rev-vdW-DF2 gives cyclo[C(CHCH2)CCHCHCH](ads) + O(ads) → cyclo[C(CHCH2)CCCHCH](ads) + OH(ads) on Ru(10-15) (remark: the barrier may be too low, as DFT didn't follow the whole path) a breaking C-H bond distance at the TS of 1.51 Å, a transition-state H–O distance for the bond being formed of 1.15 Å, a modulus of the imaginary harmonic frequency of the transition structure on a rigid slab of 932 cm-1, a net Bader charge of the adsorbate at the transition state of -1.62 e and a ΔZPE‡ (forward) of -0.15 eV.